Simulation summary

Compound  Space group  Case  Method  Remark  Shortest Sb nearest-neighbour distance [angstrom]  Longest Sb bond length in the first coordination shell [angstrom]
Ag3 In3 Sb1 Sn1  Pm, No. 6  -  r²SCAN  -  2.826  2.985
BiSbO4  P-4m2  at 15 GPa  GGA-PBEsol  doubtful  2.082  2.082